Ni(CH2CHCH2)Cp adsorbed on Ni-terminated δ-Ni2Si(100) (axes b < a < c) by optB88-vdW//rev-vdW-DF2 (remark: the same calculation in rev-vdW-DF2 missed its lab check on binding energies) → harmonic free energy of adsorption at 10 Pa (200 °C) -1.68 eV, harmonic free energy of adsorption at 10 Pa (300 °C) -1.38 eV, harmonic free energy of adsorption at 10 Pa (400 °C) -1.08 eV
Ti(CH3CH(CH3)O)4 adsorbed on Si-terminated C54-TiSi2(111) by r2SCAN+rVV10//rev-vdW-DF2 (remark: the same calculation in rev-vdW-DF2 missed its lab check on binding energies) → harmonic free energy of adsorption at 10 Pa (200 °C) -0.27 eV, harmonic free energy of adsorption at 10 Pa (300 °C) 0.08 eV, harmonic free energy of adsorption at 10 Pa (400 °C) 0.42 eV
SiH3N(CH3)2(ads) on HfSi(210) (Si-term., b < c < a) by rev-vdW-DF2 (remark: this method missed its lab check on binding energies) → harmonic free energy of adsorption at 10 Pa (200 °C) -0.35 eV, harmonic free energy of adsorption at 10 Pa (300 °C) -0.05 eV, harmonic free energy of adsorption at 10 Pa (400 °C) 0.24 eV
CH3 adsorbed on Si-terminated ZrSi2(021) (axes c < a < b) by rev-vdW-DF2 (remark: this method missed its lab check on binding energies) → harmonic free energy of adsorption at 10 Pa (200 °C) -1.56 eV, harmonic free energy of adsorption at 10 Pa (300 °C) -1.32 eV, harmonic free energy of adsorption at 10 Pa (400 °C) -1.08 eV
CH3 on the Al/Ir-terminated (110) surface of IrAl by optB88-vdW//rev-vdW-DF2 (remark: the same calculation in rev-vdW-DF2 missed its lab check on binding energies) → harmonic free energy of adsorption at 10 Pa (200 °C) -0.81 eV, harmonic free energy of adsorption at 10 Pa (300 °C) -0.59 eV, harmonic free energy of adsorption at 10 Pa (400 °C) -0.37 eV
SiI3N(C(CH3)(NCH3))(CH3) adsorbed on Si-terminated MnP-type RhSi(011) (axes b < a < c) by r2SCAN+rVV10//rev-vdW-DF2 (remark: the same calculation in rev-vdW-DF2 missed its lab check on binding energies; a lower, chelated state may have been missed) → harmonic free energy of adsorption at 10 Pa (200 °C) 0.00 eV, harmonic free energy of adsorption at 10 Pa (300 °C) 0.34 eV, harmonic free energy of adsorption at 10 Pa (400 °C) 0.67 eV
AlH2(MeCp) adsorbed on Al/Sc-terminated Al3Sc(111) by r2SCAN+rVV10//rev-vdW-DF2 (remark: the same calculation in rev-vdW-DF2 missed its lab check on binding energies; some starts fell apart, so it may be short-lived) → harmonic free energy of adsorption at 10 Pa (200 °C) -0.57 eV, harmonic free energy of adsorption at 10 Pa (300 °C) -0.29 eV, harmonic free energy of adsorption at 10 Pa (400 °C) -0.01 eV
IrCp(CO)2 adsorbed on Ir(211) by rev-vdW-DF2 (remark: this method missed its lab check on binding energies; a pose with a barely broken bond is lower; some starts fell apart, so it may be short-lived) → harmonic free energy of adsorption at 10 Pa (200 °C) -3.45 eV, harmonic free energy of adsorption at 10 Pa (300 °C) -3.14 eV, harmonic free energy of adsorption at 10 Pa (400 °C) -2.83 eV
AlH2(N(CH3)2)/Al3Ta(110) (Al-terminated) by rev-vdW-DF2 (remark: this method missed its lab check on binding energies) → harmonic free energy of adsorption at 10 Pa (200 °C) -1.05 eV, harmonic free energy of adsorption at 10 Pa (300 °C) -0.76 eV, harmonic free energy of adsorption at 10 Pa (400 °C) -0.48 eV
CH3NHCHCH2 adsorbed on Co/Si-terminated CoSi(100) by RPBE//rev-vdW-DF2 (remark: the same calculation in rev-vdW-DF2 missed its lab check on binding energies) → harmonic free energy of adsorption at 10 Pa (200 °C) 0.74 eV, harmonic free energy of adsorption at 10 Pa (300 °C) 1.03 eV, harmonic free energy of adsorption at 10 Pa (400 °C) 1.31 eV
SiH3I/Cu(111) adsorption system by rev-vdW-DF2 (remark: this method missed its lab check on binding energies) → harmonic free energy of adsorption at 10 Pa (200 °C) 0.53 eV, harmonic free energy of adsorption at 10 Pa (300 °C) 0.79 eV, harmonic free energy of adsorption at 10 Pa (400 °C) 1.03 eV
CH2CCH2 on Al-terminated RuAl(100) by RPBE//rev-vdW-DF2 (remark: the same calculation in rev-vdW-DF2 missed its lab check on binding energies) → harmonic free energy of adsorption at 10 Pa (200 °C) 0.17 eV, harmonic free energy of adsorption at 10 Pa (300 °C) 0.44 eV, harmonic free energy of adsorption at 10 Pa (400 °C) 0.70 eV